DFT results

We ran r2SCAN on Ru self-diffusion along the Σ7 (0001) twist grain boundary in hcp Ru (remark: this method missed its lab check) and found that its vacancy formation energy of Ru is 1.89 eV and its Ru self-interstitial atom formation energy is 4.71 eV.